Simulation summary

Formula  System  Functional  Remark  Result
Ti-O cleavage reaction in the wet etch of Ti silicate by aqueous HF₂⁻ (model cluster Ti(OSiH₃)₂(OH)-OSiH₃)  3 further explicit waters, etchant at 1 mol/L, a path on which the metal first binds the new group  PBE0-D3(BJ)/SMD//B3LYP-D4  this method missed its lab check; includes the metal's uptake of water; the metal may hold too few waters; forms with a further bridge, which can be much lower, were left out  relative Gibbs energy of the pre-reactive complex (25 °C, separated reactants as zero) 23.5 kJ/mol; ΔG‡(TS1) vs. separated reactants (Ti–F formation + H transfer, 25 °C) 33.2 kJ/mol; relative free energy ΔG of IM1 at 25 °C (bond still intact, new ligand other than water at the metal centre, separated reactants taken as zero) -9.8 kJ/mol; ΔG(separated reactants → transition state 2) for forming the Ti–F bond at 25 °C 23.1 kJ/mol; relative Gibbs energy ΔG of INT2 (bond uncleaved, incoming non-water group bound to the metal, 25 °C, separated reactants as zero) -29.9 kJ/mol; Gibbs energy ΔG of transition state 3 (hydrogen transfer step) with respect to infinitely separated reactants at 25 °C 4.0 kJ/mol
the aqueous oxidation of the Si-Si bond of Si(OH)-Si at a corner of a ten-atom cage cut from silicon and capped with H, as on a (111) face (a cluster model of silicon) by H2O2 with HF  3 further explicit waters, etchant at 1 mol/L, its parts already together, multistep oxidation  ωB97M-V/SMD//B3LYP-D4  this method missed its lab check  Gibbs free energy barrier at 25 °C (largest rise from the reactants or any preceding minimum) 103.3 kJ/mol; log10 of the per-bond transition state theory rate in s⁻¹ at 25 °C with 1 M preformed etchant complex -5.3